Simulation summary

Compound & Symmetry & Case & Functional & Remark & Result \\
\hline
hexagonal strontium digallide (SrGa$_{2}$) & P6/mmm & - & LDA & - & elastic Debye temperature 301.1 K \\
orthorhombic ordered GaAs$_{0.25}$Sb$_{0.75}$ & Amm2 & - & PBEsol+D3 & - & volume 26.7 Å³/atom \\
tetragonal thallium tin lead iodide Tl$_{2}$SnPbI$_{6}$ & P4/m & - & optB88-vdW & - & hole mass (harmonic mean over directions) 0.207 m_e \\
tetragonal stannous oxide & - & biaxially strained by +3% in the (001) plane & LDA & without LO-TO splitting & highest zone-center phonon frequency 419 cm-1 \\
trigonal tin zinc oxide SnZn$_{3}$O$_{4}$ & P3m1 & - & PBEsol & doubtful: the cell is unstable against strain in DFT & elastic constant C11 116.2 GPa; elastic constant C12 124.2 GPa; elastic constant C13 77.27 GPa; elastic constant C33 189.4 GPa; elastic constant C44 -556.9 GPa \\
Mo7Ag & C2/m & - & PET-OMat-S (machine-learned potential) & - & bulk modulus 225 GPa \\
trigonal CdHg$_{2}$SeTe$_{2}$ & P3m1 & sheared by +1.8% between the [1$\bar{1}$00] and [11$\bar{2}$0] axes & Stillinger-Weber (force field) & - & energy relative to the unstrained cell 0.621 meV/atom; shear stress 0.353 GPa \\
β-germanium(IV) nitride & P6$_{3}$/m & +3.6% strain along the [1$\bar{1}$00] axis, no transverse cell relaxation & PBEsol & - & mean distance to the nearest neighbour 1.854 Å; shortest distance from Ge to its first shell of neighbours 1.850 Å; longest distance from Ge to its first shell of neighbours 1.882 Å \\
monoclinic ordered Mg$_{0.375}$Cd$_{0.125}$Zn$_{0.5}$O & Pm & biaxially strained by -1.2% in the (001) plane & PBE & - & calculated band gap 1.42 eV \\
trigonal Ga$_{3}$NPAs & P3m1 & biaxially strained by -2.4% in the (11$\bar{2}$0) plane & PBE & - & strain normal to the (11-20) plane 1.919 % \\
B2 TiFe & - & - & r2SCAN & without LO-TO splitting & highest zone-center phonon frequency 260 cm-1 \\
orthorhombic copper tin oxide CuSn$_{3}$O$_{4}$ & Pmm2 & constrained to the CdSn$_{3}$O$_{4}$ lattice & PBE+D3 & - & density of states within about 0.2 eV of the Fermi level 0.206 states/eV per atom \\